Computed values

| Compound | Space group | Case | Functional | Remark | Result |
|---|---|---|---|---|---|
| aqueous [Cd(C2H7NO)2(H2O)2]²⁺ | - | distorted octahedral, singlet, ligand bound by 2 alcohol OH and 2 amine N, protonated at coordinated alcohol O ×2; ligand, in any protonation state: ethanolamine | B3LYP-D4/C-PCM with no outer waters | - | highest harmonic wavenumber 3830 cm-1 |
| cassiterite (tin dioxide) | - | In_Sn–Nb_Sn complex, charge +1, spin 1/2, about Cs symmetry, nucleus: O with 2 Sn at 2.16 to 2.18 Å and 1 In at 2.28 Å, with the most spin | PBEsol on HSE06 geometries | - | isotropic ¹⁷O hyperfine coupling a -16.1 MHz; axial ¹⁷O hyperfine coupling b (A∥ = a + 2b) -60.3 MHz; quadrupole coupling eQVzz/h of ¹⁷O -2.38 MHz; net spin on the atom (in its Voronoi cell) 0.424 electrons |
| Ti-doped tetragonal HfO2 (P42/nmc) with 12.5% of the cation sites substituted | - | coherent with the (001) plane of the polar phase at 0% biaxial strain, in its own most stable orientation, one SQS supercell (Hf28Ti4O64) | r2SCAN+rVV10 | this method missed its lab check; the tetragonal cell is distorted, and is tetragonal only on average | energy relative to the polar Pca21 film 40.9 meV per formula unit |
| IrF6 adsorbed on Ir(211) precovered with 3.7 B per nm² | - | 1.09 nm² cell | rev-vdW-DF2 | - | shortest bond from adsorbate Ir to surface Ir 2.78 Å; shortest bond from adsorbate F to surface Ir 2.09 Å; shortest bond from adsorbate F to surface B 1.41 Å; longest Ir-F bond length within the adsorbate 2.22 Å |
| cubic boron arsenide | - | As_B–H_i complex, q = 0, C3v | PBEsol at r2SCAN's lattice | - | bond length H-As (at the defect, 64-site cell, one k-point) 1.626 Å |
| WSSe bilayer (SWSe/SeWS from the bottom) with AbA AbA registry | - | strain: -2% biaxial, stacking order: bottom → top, anions: uppercase | rev-vdW-DF2 | not checked against measurements; sensitive to the choice of valence shells | energy relative to AbA BcB stacking 60.71 meV per unit cell; interlayer spacing between the facing atomic planes 3.797 Å |
| tantalum carbide (TaC) | Fm-3m, no. 225 | vacancy-mediated migration of lanthanum, substitutional on the Ta site, paired with V_Ta | DFT-r2SCAN | this method missed its lab check | activation energy of diffusion at a fixed vacancy concentration 4.86 eV |
| wurtzite Al0.67Sc0.33N(0001) thin-film capacitor with its top and bottom Pt(111) electrodes shorted together | - | 8 cation planes thick, ordered alloy (minority cations in zigzag chains), epitaxially strained fcc Pt, ideally abrupt interfaces, single polar domain, Ta as the top electrode's first atomic plane, P up, toward the top interface | r2SCAN+rVV10 | the same calculation in HSE06 missed its lab check; an electrode reconstructed | electron barrier (interface that the polarization points away from) 1.88 eV; electron barrier (interface that the polarization points toward) 1.82 eV; hole barrier (interface that the polarization points away from) 1.42 eV; hole barrier (interface that the polarization points toward) 1.48 eV |
| α-cristobalite SiO2(101) with 4.9 single silanols per nm² | - | surface O atom (bonded to Si, and to Mo of the adsorbate; 0.4 Å below the adsorbate-free surface's top heavy atom) beside the adsorbed product of the step O-H* + Mo(NMe2)4 → O-Mo(NMe2)3* + HNMe2, coverage 0.61 per nm² | r2SCAN ΔSCF on r2SCAN+rVV10 geometries | its lab check passed, but had no case like this; the product may have lower forms | core-level O 1s binding energy (from the vacuum level of the adsorbate-free surface, calibrated to one measured line) 536.43 eV; core-level O 1s binding-energy shift (relative to the substrate's own line) -1.55 eV; initial-state part of the O 1s shift (relative to the substrate's own line) -0.60 eV; final-state (screening) part of the O 1s shift (relative to the substrate's own line) -0.95 eV |
| ruthenium (Ru) | P63/mmc, no. 194 | Cl–Cl complex, with each Cl sitting off-centre in its own Ru vacancy,, 96-site supercell, 2.81 Å apart on lattice sites 2.65 Å apart, no shared host neighbours, each Cl beside 4 Ru | DFT-r2SCAN | - | change in the relaxation volume on pairing -0.1 Å³; largest displacement of a host atom 0.11 Å; Bader charge of Cl -0.48 e; shortest Cl-Ru distance 2.32 Å; displacement of Cl off the lattice site 0.61 Å |
| rhombohedral lanthanum aluminate | - | Mg_Al, μ_tot(q = 0) = 1 μB, μ_tot(q = -1) = 0 μB | HISS | this method missed its lab check | transition level above valence band (0/-1) 0.63 eV; transition level below conduction band (0/-1) 5.53 eV |
| α-Al2O3 (0001) (hydroxylated, bridging OH: 15.3 nm⁻²) | - | Al atom (bonded to 4 Cl) of intact adsorbed Al2Cl6, adsorption density 0.73 nm⁻² | PBEsol ΔSCF on r2SCAN+rVV10 geometries | not checked against measurements; partly dissociated, with a bond stretched by over 18% | core-level Al 2p3/2 binding-energy shift (relative to Al bonded to 4 Cl in gaseous Al2Cl6) -3.79 eV |
| SiH2I2* → SiH2I* + I* on Ni/Si-terminated NiSi(111) with 5.2 I/nm² preadsorbed | - | lateral cell area: 1.16 nm² | harmonic transition-state theory on rev-vdW-DF2 | this method missed its lab check on clean surfaces' barriers; the layer rearranges into a higher form than its reference, and a lower one may exist; an adsorbed state may be short-lived; the surface itself rearranges | log10 of the backward rate constant in s⁻¹ (300 °C, per site at unit coverages) 1.7 |
| suspended 6-cation-layer-thick membrane cut parallel to the (010) plane of polar orthorhombic HfO2 (Pmn2_1) | - | indexed in a 3.4 × 5.1 × 3.8 Å basis, double-sided H2O adsorption, 2 per side per 26 Å² cell | LDA on r2SCAN+rVV10 geometries | the same calculation in r2SCAN+rVV10 missed its lab check | surface energy (mean of both faces, relative to the crystal and free H2O at 0 K) -0.39 J/m2; energy change from the bare film (per H2O taken up, negative if favorable) -1.341 eV |
| aluminum nitride (AlN) | - | Hf_Al–V_Al complex, charge +1, spin 3/2, about Cs symmetry, nucleus: N with 3 Al at 1.89 to 1.94 Å, 3.54 Å from the atom with the most spin | r2SCAN on HSE06 geometries | the ground state is unsure; in a test radical the isotropic part was over 25% off the all-electron value | isotropic ¹⁴N hyperfine coupling a 16.8 MHz; axial ¹⁴N hyperfine coupling b (A∥ = a + 2b) 11.8 MHz |
| a free-standing (-111) film of 6 cation layers cut from monoclinic (P21/c) HfO2 | - | bare, doped with 2 Sc for Hf and 1 O vacancy per 44 Å² cell, dopants in the second cation layer | PBEsol on r2SCAN+rVV10 geometries | not checked against measurements; includes a move of the O vacancy to the surface | solution energy (taking up bixbyite Sc2O3 and giving off monoclinic HfO2) 0.438 eV per Sc; change on doping in the vacuum-level step (face near the dopants minus far face) -0.66 eV |
| freestanding (001)-oriented tetragonal Hf0.5Zr0.5O2 (P42/nmc) thin film with a thickness of 6 cation layers | - | orientation given in the axes of a 3.6 × 3.6 × 5.2 Å cell, Hf planes alternating with Zr planes, 1 NH3 per surface, in-plane cell area 26 Å² | LDA on r2SCAN+rVV10 geometries | not checked against measurements; the film left that phase as it relaxed, and what it became depends on the search; the bare film is only metastable | energy change from the bare film (per NH3 taken up, negative if favorable) -1.911 eV |
| Aurivillius-phase strontium bismuth tantalate | Cmc21, no. 36 | Zn_Bi | r2SCAN with HSE06 band edges | the carriers may be the host's own; a charge may not be stable; a further charge may be stable; this method missed its lab check | highest stable charge 3 e |
| acid hydrolysis of the Hf–N bond by aqueous H3O⁺ in the HfF3-NH2 cluster model of an oxidized hafnium nitride surface | - | with 3 extra water molecules treated explicitly, 1 mol L⁻¹ etchant, via hydrolysis | r2SCAN-D4/SMD//B3LYP-D4 | this method missed its lab check; includes the metal's uptake of water; the metal may hold too few waters | Gibbs energy of the reactant complex relative to the separated reactants (25 °C) -161.5 kJ/mol; Gibbs energy of the transition state relative to the separated reactants (Hf-N breaks and H transfer, 25 °C) -116.0 kJ/mol; Gibbs energy of the product complex relative to the separated reactants (25 °C) -179.5 kJ/mol |
| non-crystalline In-Zn oxide of metal composition In:Zn = 5:1 | - | In atom (bonded to 5 O and 1 H; to 6 O without the defect; 2.13 Å from the defect) at an O vacancy holding one H (charge +1; as H on metal; the missing O was bonded to 2 In and 2 Zn; nearest metals Zn at 1.9 Å, In at 2.2 Å, In at 2.3 Å, Zn at 2.7 Å and In at 3.8 Å) | DFT-r2SCAN | not checked against measurements; a learned potential made the glass; without the cell's charged background, about 0.2 eV higher per unit of positive charge; with the core hole its sign may differ | initial-state In 1s binding-energy shift (relative to its element's mean in the defect-free film) 0.09 eV; initial-state In 1s binding-energy shift (relative to the same atom without the defect) 0.37 eV |
| the reaction AlCl3* → AlCl2* + Cl* on Al-terminated Al3Ti(110) precovered with 17.9 Ti per nm² | - | 1.4 nm² cell | harmonic transition-state theory on optB88-vdW//rev-vdW-DF2 | the same calculation in rev-vdW-DF2 missed its lab check on clean surfaces' barriers; the surface itself rearranges; the program warned about an electronic state; an adsorbed state may be short-lived; it may split as it lands; may be too fast, as any rise to the separated fragments isn't counted | log10 of the forward rate constant in s⁻¹ (200 °C) 11.9; log10 of the forward rate constant in s⁻¹ (300 °C) 12.0; log10 of the forward rate constant in s⁻¹ (400 °C) 12.1 |
| the aqueous cleavage of the Si-H bond of Si(SiH3)3-H (a cluster model of silicon) by water | - | 4 further explicit waters, in pure water, associative path | LC-ωPBE-D3(BJ)/SMD//B3LYP-D4 | this method missed its lab check | Gibbs energy of the reactant complex relative to the separated reactants (25 °C) 24.8 kJ/mol; Gibbs energy of the first transition state relative to the separated reactants (Si-O forms and 2 H transfers, 25 °C) 124.7 kJ/mol; Gibbs energy of the intermediate relative to the separated reactants (adduct, 25 °C) 127.3 kJ/mol; Gibbs energy of the second transition state relative to the separated reactants (Si-H breaks and 2 H transfers, 25 °C) 127.3 kJ/mol; Gibbs energy of the product complex relative to the separated reactants (25 °C) -13.1 kJ/mol |
| reaction ZrCpCl2* + AlH3Cl* → ZrHCpCl2* + AlH2Cl* on Al-terminated D023-ZrAl3(110) | - | - | RPBE//rev-vdW-DF2 | - | activation barrier from the separately adsorbed reactants 1.16 eV |
| bare GaAs(110) with an in-plane strain of −3.0% | - | neutral Al atom on Ga's site, lateral cell area of 1.27 nm² | ωB97M-V//r2SCAN+rVV10 | r2SCAN+rVV10 missed its lab check | segregation energy from the sixth atomic layer to the top atomic layer (negative if favourable) 0.21 eV; segregation energy from the sixth atomic layer to the second atomic layer (negative if favourable) -0.03 eV; segregation energy from the sixth atomic layer to the third atomic layer (negative if favourable) 0.01 eV; segregation energy from the sixth atomic layer to the fourth atomic layer (negative if favourable) 0.00 eV |